Calculated properties

rev-vdW-DF2 run on β-Si3N4(0001) with 6.0 NH2 and 6.0 NH per nm², band of the scissor of NH2 bonded to Si (one mode per cell) at the reacting site after the step N-H* + SiMe3Cl → N-SiMe3* + HCl, 1.5 nm² cell (remark: not checked against measurements; the product may have lower forms) finished: IR band intensity per simulation cell (electric field along the surface normal) = 16 km/mol